DFT results

crystal; space group; method; polycrystalline shear modulus in the Voigt-Reuss-Hill approximation [GPa]; Young's modulus (Voigt–Reuss–Hill average) [GPa]; elastic constant C11 [GPa]; elastic constant C12 [GPa]; elastic constant C13 [GPa]; elastic constant C33 [GPa]
SrPt2Al; No. 166; PET-MAD-S 1.6 (machine-learned potential); 36.57; 94.54; 162.5; 64.27; 33.66; 115.1